At the r²SCAN level, In2GaP2As (Immm) (at 15 GPa) (remark: doubtful) shows an extinction coefficient at 589 nm of 0.996.

According to WC, Fe5Si (P-3m1, trigonal) (-1% (0001) biaxial strain) has a V/N of 10.6 Å3/atom.